Calculated properties

orthorhombic La₃AlTe₆ [Cmc2₁] was studied in r2SCAN+rVV10, where its maximum directional lattice thermal conductivity at 300 K from the Boltzmann transport equation with r2SCAN equals 1.65 W/(m K). triclinic CsAs₂Te₄ (011̄) [P1̄] was studied in r2SCAN+rVV10, where its γ_surf equals 0.2 J/m^2. orthorhombic Ti₄CO [Imma] was studied in DFT-r2SCAN (remark: the magnetic order is undecided), where its largest atomic magnetic moment equals 0.12 μB, its net magnetization equals 0.12 T, its magnitude of the spin polarisation of the Fermi-level density of states equals 2 % and its magnetic energy difference ΔE = E_other − E_FM (lowest-energy other order) equals 3 meV per magnetic atom. zinc-blende CdSe [F-43m] (gap: G0W0, wavelength: 589, thickness: 50) was studied in an independent-particle absorption spectrum (r2SCAN, shifted to G0W0's gap), where its theoretical absorption onset offset E_onset − E_g equals 0.02 eV, its optical constant n at 589 nm equals 2.68 and its birefringence at a wavelength of 589 nm equals 0.000. When CdSe (P63mc) is measured, the size of the birefringence is 0.019 (single crystal, positive uniaxial). When CdSe (wurtzite, P63mc) is measured, the refractive index is 2.55 (at 860 nm). Cd2OS [I-42d] was studied in DFT-r2SCAN, where its mass density equals 5.59 g/cc, its decomposition energy ΔE_d (compound minus competing phases) equals 72 meV/atom and its energy of cohesion equals 2.95 eV/atom. Within DFT-HSE06, rock-salt PbPo is found to have a total magnetic moment per atom of 0.0 μB per atom. Within Boltzmann equation in r2SCAN+U+rVV10, Sr2CuO3Cl [P4/nmm] (remark: without scattering by spins) is found to have a lattice thermal conductivity κ_l along the lowest-conductivity direction at 300 K, calculated using r²SCAN+U with a dispersion correction of 1.48 W/(m K), a ratio of maximum to minimum directional lattice thermal conductivity at 300 K from r2SCAN+U with van der Waals corrections of 3.64 and a r2SCAN+U+rVV10 mean lattice thermal conductivity κ_l at 300 K of 4.09 W/(m K). Within r2SCAN+rVV10, CdZnPb2As4 [I-4] is found to have a shear modulus G of 24 GPa and a modulus of elasticity of 63 GPa.